Simulation summary

According to AM05, Ga4NAs2Bi in R3m has a near-Fermi-level density of states (DOS, window half-width ≈ 0.2 eV) of 0.155 states/eV per atom.
At the GGA-PBEsol level, Y2NiGa in P4/mmm shows a near-Fermi-level density of states (DOS, window half-width ≈ 0.2 eV) of 0.634 states/eV per atom and a mean carrier speed at the Fermi energy of 3.890 10⁵ m/s.